Simulation summary

formula & case & method & vibrational zero-point energy [eV] \\
\hline
gaseous AlFBr2 & name: dibromofluoroaluminium & ωB97X-D3(BJ) & 0.138 \\